Simulation summary

compound & symmetry & functional & result \\
\hline
orthorhombic InSc$_{3}$O & Cmcm, orthorhombic & r2SCAN & free-carrier plasma energy without interband screening 3.25 eV; minimum unscreened plasma energy over polarizations 1.54 eV; lowest plasmon energy ħω_pl 13.58 eV; solar absorptance of an opaque sample 50 %; luminous transmittance T$_{lum}$ for a 10 nm thin film 32 %; hyperbolic bandwidth 0.00 eV \\
orthorhombic Ag$_{11}$La$_{3}$ & Immm, orthorhombic & r2SCAN & ħω_p 3.50 eV; root mean square (RMS) electron velocity on the Fermi surface 4.41 ×10⁵ m/s; ρλ 19.5 ×10⁻¹⁶ Ω m²; lowest plasma frequency ω$_{p}$ 2.94 eV; maximum Drude plasma frequency 4.36 eV; product of bulk resistivity and mean free path (ρ$_{0λ}$) along the optimal axis 13.2 ×10⁻¹⁶ Ω m² \\